Mg₂ZrO₄ (I4̄2d, tetragonal), N atom occupying an O lattice site, 12.5% N by DFT (PBE) → net spin moment of the cell 1 μB, largest spin moment on one atom 0.888 μB
LaY₂N₃ (P3̄m1, trigonal), C atom occupying a N lattice site (next to 3 La and 3 Y), 1 in 12 by WC → net spin moment of the cell 0.972 μB, largest spin moment on one atom 0.542 μB
Ga₈Se₅S₃ (P3m1, trigonal), Si atom occupying a Ga lattice site (site 5 of 8), 12.5% Si by PBE+D3(BJ) (remark: doubtful) → net spin moment of the cell 0.348 μB, largest spin moment on one atom 0.061 μB
MnBi₂Se₄ (P1̄, triclinic), Pb atom occupying a Bi lattice site (7-fold site), 1 in 8 by DFT (PBEsol) (remark: not the ground state) → net spin moment of the cell 19 μB, largest spin moment on one atom 4.073 μB
Li2TaNbO6 (R3), Zr substituting for Ta, 1 in 4 by DFT (PBEsol) → net spin moment of the cell 1 μB, largest spin moment on one atom 0.086 μB
SnGe2N4 (R3m), Al substituting for Ge (4-fold site), 1 in 8 by DFT (PBE) → net spin moment of the cell 0.998 μB, largest spin moment on one atom 0.110 μB
In₂GaAl₃N₆ (P3m1, trigonal), Se atom occupying a N lattice site (site 6 of 6), 16.7% Se by DFT (PBEsol) (remark: doubtful) → net spin moment of the cell 0.116 μB, largest spin moment on one atom 0.053 μB
WMoSeTe3 (P3m1), Bi substituting for Te (site 3 of 3), 1 in 12 by rev-vdW-DF2 (remark: doubtful: the moment doesn't fit the electron count, so bands are partly filled on this k-mesh) → net spin moment of the cell 0.703 μB, largest spin moment on one atom 0.077 μB